Simulation summary

At the r2SCAN+D3(BJ)-ATM level, P(S) (site 1 of 3) in AlBa2LiS4 (P2_1/m) (1 in 16) shows a ΔE_sub of 3.11 eV.